Within LAK on r2SCAN geometries, an O atom (bonded to 1 In, 1 Ga and 2 Zn; 3.52 Å from the defect) at an O vacancy holding one H (charge -1; as H on metal; the missing O was bonded to 2 In, 1 Ga and 1 Zn; nearest metals Zn at 1.6 Å, In at 2.0 Å, In at 2.7 Å, Ga at 3.3 Å and Zn at 3.4 Å) in InGaZnO4 in a low-density amorphous state at 5.53 g/cm³ (remark: such values missed their lab check; a learned potential made the glass; metals trap two of the electrons, and in HSE06 such forms are almost never as stable as charge +1; includes a lasting rearrangement of the glass; the sign means little, as η is near 1) is found to have an electric quadrupole coupling constant C_Q of the O-17 nucleus of -2.18 MHz.